Relaxed structures from a DFT study of Al on Si's site next to Al on Si's site in SiC (F-43m); 3C polytype

They can include metastable forms, forms that only their symmetry keeps from distorting, and reference structures, such as a clean host or a free molecule. Many lattices were held, and may come from another functional. Learned potentials proposed many of the starting structures, and made any amorphous part.

A supercell with the defect (2 Al, 108 C and 106 Si atoms, charge -1, net moment 1 μB), relaxed in HSE06:
216
Lattice="0 13.0701 0 -13.0701 0 0 0 0 13.0701" pbc="T T T"
Si -8.717 0.002 0
Si -10.892 2.184 0.015
Si -6.531 2.176 0
Si -13.065 4.357 0.016
Si -8.709 4.36 0.002
Si -10.888 6.54 0.001
Si -6.534 6.534 0.001
Si -2.176 6.531 0
Si -8.714 8.714 0.001
Si -4.36 8.709 0.002
Si -0.002 8.717 0
Si -6.54 10.888 0.002
Si -2.184 10.892 0.015
Si -4.357 13.065 0.016
Al -0.006 0.007 0.052
Al -2.172 2.172 0.052
C -7.624 1.089 1.09
C -11.93 1.153 1.15
C -9.789 3.282 1.09
C -5.441 3.263 1.091
C -1.026 3.318 1.15
C -7.62 5.449 1.09
C -3.263 5.441 1.091
C -11.966 5.459 1.09
C -9.8 7.629 1.09
C -5.448 7.62 1.09
C -1.089 7.624 1.09
C -11.986 9.807 1.091
C -7.629 9.8 1.09
C -3.282 9.79 1.09
C -1.152 11.93 1.149
C -9.807 11.986 1.091
C -5.459 11.966 1.09
C -3.319 1.026 1.15
Si -10.892 0.021 2.186
Si -13.048 2.2 2.2
Si -8.712 2.181 2.18
Si -4.357 2.158 2.185
Si -10.887 4.361 2.184
Si -6.53 4.354 2.177
Si -2.158 4.357 2.185
Si -13.067 6.536 2.179
Si -8.712 6.537 2.179
Si -4.353 6.53 2.177
Si -10.895 8.719 2.176
Si -6.537 8.712 2.179
Si -2.181 8.712 2.18
Si -8.718 10.895 2.176
Si -4.361 10.888 2.184
Si -0.02 10.892 2.186
Si -2.2 13.049 2.199
Si -6.536 13.067 2.179
C -9.788 1.092 3.283
C -5.46 1.087 3.283
C -1.089 1.089 3.272
C -11.963 3.285 3.3
C -7.621 3.27 3.269
C -3.266 3.266 3.269
C -5.444 5.445 3.267
C -9.797 5.452 3.271
C -1.087 5.46 3.283
C -11.978 7.627 3.269
C -7.624 7.624 3.268
C -3.27 7.621 3.269
C -9.804 9.804 3.267
C -5.451 9.797 3.271
C -1.091 9.788 3.283
C -11.982 11.982 3.269
C -7.627 11.978 3.269
C -3.285 11.963 3.3
Si -8.71 0.001 4.361
Si -0.002 0.002 4.354
Si -10.882 2.184 4.365
Si -6.538 2.177 4.361
Si -2.176 2.176 4.354
Si -13.064 4.366 4.365
Si -8.71 4.359 4.357
Si -4.353 4.353 4.354
Si -10.889 6.538 4.357
Si -6.534 6.534 4.356
Si -2.177 6.539 4.361
Si -8.714 8.715 4.355
Si -4.359 8.71 4.357
Si -0.001 8.71 4.361
Si -10.895 10.895 4.354
Si -6.538 10.889 4.356
Si -2.184 10.883 4.364
Si -4.365 13.065 4.364
C -11.978 1.09 5.447
C -3.27 1.089 5.447
C -5.447 3.269 5.446
C -1.089 3.271 5.448
C -7.622 5.448 5.446
C -3.269 5.447 5.446
C -9.8 7.626 5.446
C -5.448 7.622 5.446
C -11.979 9.802 5.446
C -7.626 9.801 5.446
C -9.801 11.979 5.446
C -1.09 11.978 5.447
C -7.624 1.089 5.452
C -9.793 3.272 5.452
C -11.976 5.455 5.452
C -1.089 7.624 5.452
C -3.272 9.793 5.452
C -5.455 11.976 5.452
Si -10.891 0 6.533
Si -13.068 2.18 6.532
Si -8.71 2.18 6.535
Si -4.358 2.178 6.533
Si -10.887 4.361 6.534
Si -6.534 4.358 6.535
Si -2.178 4.358 6.533
Si -13.068 6.538 6.534
Si -8.712 6.536 6.535
Si -4.358 6.534 6.535
Si -10.891 8.714 6.535
Si -6.536 8.712 6.535
Si -2.18 8.71 6.534
Si -8.714 10.891 6.534
Si -4.361 10.887 6.533
Si 0 10.891 6.533
Si -6.538 13.068 6.534
Si -2.18 13.068 6.532
C -9.796 1.09 7.618
C -5.452 1.089 7.618
C -1.089 1.089 7.62
C -11.976 3.273 7.618
C -7.625 3.269 7.623
C -3.27 3.27 7.62
C -9.799 5.449 7.625
C -5.447 5.447 7.623
C -1.088 5.452 7.618
C -11.979 7.624 7.622
C -7.624 7.624 7.625
C -3.269 7.625 7.622
C -9.801 9.801 7.623
C -5.449 9.8 7.625
C -1.09 9.796 7.618
C -11.978 11.978 7.621
C -7.624 11.979 7.622
C -3.273 11.976 7.618
Si -8.709 0 8.709
Si 0.001 -0.001 8.707
Si -10.882 2.182 8.702
Si -6.539 2.178 8.709
Si -2.179 2.179 8.707
Si -13.066 4.366 8.702
Si -8.711 4.359 8.713
Si -4.357 4.357 8.712
Si -10.89 6.537 8.714
Si -6.535 6.535 8.713
Si -2.178 6.539 8.709
Si -8.713 8.714 8.714
Si -4.359 8.711 8.713
Si 0 8.709 8.709
Si -10.891 10.891 8.713
Si -6.537 10.89 8.713
Si -2.182 10.882 8.702
Si -4.366 13.066 8.702
C -11.963 1.091 9.777
C -7.624 1.089 9.801
C -3.286 1.087 9.777
C -9.8 3.27 9.8
C -5.456 3.267 9.79
C -1.087 3.286 9.777
C -11.978 5.449 9.8
C -7.624 5.447 9.802
C -3.267 5.456 9.789
C -9.801 7.625 9.802
C -5.447 7.624 9.802
C -1.089 7.624 9.801
C -11.981 9.792 9.789
C -7.625 9.801 9.802
C -3.27 9.799 9.8
C -9.792 11.982 9.79
C -5.449 11.978 9.8
C -1.091 11.963 9.777
Si -6.534 0 10.894
Si -13.056 2.192 10.856
Si -8.715 2.178 10.894
Si -4.359 2.18 10.883
Si -10.892 4.357 10.894
Si -6.534 4.354 10.89
Si -2.18 4.359 10.883
Si -8.713 6.535 10.891
Si -4.354 6.534 10.89
Si 0 6.533 10.894
Si -10.894 8.715 10.89
Si -6.535 8.713 10.891
Si -2.178 8.715 10.894
Si -13.068 10.889 10.883
Si -8.715 10.894 10.89
Si -4.357 10.892 10.894
Si -10.889 13.068 10.883
Si -2.192 13.056 10.856
C -1.09 1.09 11.818
C -3.303 3.303 11.915
C -11.945 11.945 11.915
C -9.804 1.092 11.98
C -5.444 1.086 11.98
C -11.978 3.27 11.977
C -7.622 3.268 11.98
C -9.799 5.449 11.98
C -5.448 5.448 11.979
C -1.086 5.444 11.98
C -11.98 7.626 11.98
C -7.624 7.624 11.98
C -3.268 7.622 11.98
C -9.8 9.8 11.979
C -5.449 9.799 11.98
C -1.092 9.804 11.98
C -7.626 11.98 11.98
C -3.27 11.978 11.977
Si -4.348 4.348 13.066
Si -10.9 10.9 13.066
